Simulation summary

Q: What does rev-vdW-DF2 give for a neutral sulfur-site vacancy (next to 2 Sn and 1 Ti) in HfTi$_2$SnS$_8$ (space group P2/m, no. 10) (24-atom cell)?
A: The density of electronic states g(E) within roughly 0.4 eV on either side of the Fermi level is 0.214 states/eV per atom.

Q: What does vdW-DF2 give for arsenic replacing tin (site 1 of 2) in La$_{12}$InSn$_3$ (space group P4/mmm, no. 123) (1 in 6)?
A: The density of electronic states g(E) within roughly 0.4 eV on either side of the Fermi level is 1.284 states/eV per atom.

Q: What does DFT (PBEsol) give for a neutral Sn vacancy (site 2 of 2) in Mg4GaSn3 (space group P4/mmm) (32-atom cell, from the pure elements) (remark: doubtful)?
A: The E$_f$ is 0.59 eV.

Task: estimate the MVS result for Sb$_4$Se$_3$ (space group R$\bar{3}$m, no. 166).
Answer: density of electronic states g(E) within roughly 0.4 eV on either side of the Fermi level 0.081 states/eV per atom

Q: What does HSE06 hybrid DFT give for the (10$\bar{1}$0) facet of C14 Laves phase ScTc$_2$ (4.5 Å film) (remark: doubtful: it includes the strain energy of another functional's geometry)?
A: The surface energy σ is 2.43 J/m^2.

Task: estimate the HSE06 hybrid DFT result for Ca$_4$Bi$_4$O$_8$ICl$_3$ (space group Cm, no. 8).
Answer: ρ 5.634 g/cm3, nearest-neighbor distance averaged over all atoms 2.394 Å, a-axis length 11.38 Å, cell parameter along the b axis 11.15 Å, cell length c 6.642 Å and angle β between the conventional lattice vectors a and c 108.3 deg

Q: What does N12 give for HfPd$_3$Al$_2$ (space group P$\bar{3}$m1, no. 164)?
A: The density of electronic states g(E) within roughly 0.4 eV on either side of the Fermi level is 0.469 states/eV per atom.

Task: estimate the r2SCAN+SOC result for a neutral yttrium antisite on the aluminum site in Y$_3$CuGa$_2$Al$_3$ (space group P31m, no. 157) (27-atom cell).
Answer: density of electronic states g(E) within roughly 0.4 eV on either side of the Fermi level 0.424 states/eV per atom

Task: estimate the BEEF-vdW result for the (11$\bar{2}$0) facet of LuBiO$_3$ (space group R3c, no. 161) (5.9 Å film).
Answer: conduction band minimum below the vacuum level 2.22 eV

Task: estimate the HSE06 hybrid DFT result for ordered Rb₀.₅K₁.₅AuSb (space group Pm).
Answer: theoretical width of the largest electronic gap close to E$_F$ 1.473 eV and theoretical HOMO-LUMO energy gap ΔE$_{HL}$ 1.473 eV

Q: What does PBEsol+DMFT give for Co substituting for Ge in FeGe2 (space group I4/mcm) (1 in 16)?
A: The maximum long-time d-shell magnetic moment in the paramagnetic phase is 1.040 Bohr magnetons and the max. instantaneous d moment is 1.926 Bohr magnetons.

Q: What does r2SCAN+SOC give for Ta4Mo3 (space group R3m)?
A: The density of electronic states g(E) within roughly 0.4 eV on either side of the Fermi level is 0.819 states/eV per atom.

Task: estimate the r2SCAN meta-GGA result for Bi substituting for Ti (site 2 of 5) in Ti5V3Al2N6 (space group P3m1) (20% Bi).
Answer: mean dopant–neighbour distance over the 3 closest atoms 2.937 Å and ΔV$_{atom}$/V$_{atom}$ 11.92 %

Task: estimate the DFT-LDA result for rhodium replacing silver in chalcopyrite AIS (12.5% Rh) (remark: doubtful: the moment doesn't fit the electron count, so bands are partly filled on this k-mesh).
Answer: total spin magnetic moment of the cell 1.111 Bohr magnetons and largest single-site spin moment (m$_{max}$) 0.647 Bohr magnetons

Q: What does DFT (PBEsol) give for a neutral tin-site vacancy in NbPt$_6$Sn (space group P4/mmm, no. 123) (32-atom cell)?
A: The density of electronic states g(E) within roughly 0.4 eV on either side of the Fermi level is 0.492 states/eV per atom.

Task: estimate the r2SCAN+rVV10+SOC result for the (101) surface of CaNi4Sn2 (space group I4/mcm) (8.1 Å film).
Answer: density of electronic states g(E) within roughly 0.2 eV on either side of the Fermi level 0.692 states/eV per atom

Q: What does PET-OMAD-S (machine-learned potential) give for a neutral Cu-on-Si antisite (site 3 of 3) in Ca2Cu4Si3P (space group P4mm) (40-atom cell, from the pure elements)?
A: The E$_f$ is 1.05 eV.

Task: estimate the DFT (PBEsol) result for lead replacing indium (6-fold site) in CsIn$_3$ (space group F222, no. 22) (1 in 18).
Answer: density of electronic states g(E) within roughly 0.4 eV on either side of the Fermi level 0.302 states/eV per atom

Q: What does HSE06 hybrid DFT give for a slab cut parallel to the (11$\bar{2}$0) plane of LaScSe$_2$ (about 12 Å thick (on the ordered crystal's own axes), with Lu for the outermost La)?
A: The density of electronic states g(E) within roughly 0.2 eV on either side of the Fermi level is 0.404 states/eV per atom.

Q: What does HSE06 hybrid DFT give for the (10$\bar{1}$1) facet of Ag$_4$In (space group R$\bar{3}$m, no. 166) (10.3 Å film)?
A: The theoretical energy band gap is 0.00 eV.

Task: estimate the rev-vdW-DF2 result for the (100) surface of tetragonal zircon BiVO4 (space group I41/amd) (3.7 Å film).
Answer: ionization potential (IP) 7.56 eV

Task: estimate the HSE06 hybrid DFT result for the (001) facet of Ba$_2$CuO$_4$ (space group I4/mmm, no. 139) (12.8 Å film) (remark: doubtful: it includes the strain energy of another functional's geometry).
Answer: surface energy σ 0.32 J/m^2

Measurements on AgCl (Fm-3m) find an ionisation energy of 6 eV (photoemission threshold).
Task: estimate the DFT-LDA result for the (001) facet of rock salt silver(I) chloride (10.9 Å film).
Answer: ionization potential (IP) 5.86 eV

Q: What does r2SCAN meta-GGA give for the (11-20) surface of InAlPSb (space group R3m) (6.3 Å film)?
A: The conduction band minimum below the vacuum level is 4.62 eV.